According to HSE06, Ar_i in bixbyite La2O3 (remark: the carriers may be the host's own; a lower state may be missing; a further charge may be stable; this method missed its lab check) has a lowest stable net charge of -1 e.

At the r2SCAN with HSE06 band edges level, Ce_Y in YAG (Y3Al5O12) (space group Ia-3d) (remark: a further charge may be stable; the carriers may be the host's own; a charge may not be stable; not checked against measurements) shows a lowest stable net charge of -1 e.

According to r2SCAN with HSE06 band edges, Pd_Al in ordered In0.125Al0.875N (space group Cm) (chemically ordered alloy, 2a site, 4 N neighbors, mean bond length 1.91 Å) has a lowest stable net charge of -3 e.

At the HSE06 level, Cu_Nb in zeta-Nb2O5 (remark: a charge may not be stable; a further charge may be stable; this method missed its lab check) shows a lowest stable net charge of -4 e.

According to HSE06, Pt_Hf in zircon-type HfSiO4 (remark: a further charge may be stable) has a lowest stable net charge of -4 e.

According to DD-RSH-CAM, C on Ti's site in rhombohedral BaTiO3 (space group R3m) has a lowest stable net charge of 0.00 e.

At the r2SCAN with HSE06 band edges level, W_i in ordered In0.5Al0.5P (space group P-4m2) (remark: a lower state may be missing) shows a lowest stable net charge of 0.00 e.

According to HSE06, Fe_i in wurtzite BeO (remark: a lower state may be missing; a further charge may be stable; this method missed its lab check) has a lowest stable net charge of -4 e.

At the HSE06 level, interstitial Pd in wurtzite InN (space group P63mc) (remark: a lower state may be missing; a further charge may be stable; this method missed its lab check) shows a lowest stable net charge of 0.00 e.

At the HSE06 level, Bi_Se in antimonselite (Sb2Se3) (at the 4c position, 3 × Sb at ⟨d⟩ = 2.87 Å) (remark: not checked against measurements) shows a lowest stable net charge of -1 e.

At the HSE06 level, Bi_Sc in ordered Sc0.125Al0.875N (space group Cm) (ordered alloy) (remark: a charge may not be stable) shows a lowest stable net charge of -2 e.

According to HSE06, Pd on Al's site in Al8SbAs7 (space group F-43m) (an ordered alloy, on the 16e site with 3 As + 1 Sb neighbours at a mean 2.49 Å) (remark: a charge may not be stable) has a lowest stable net charge of -2 e.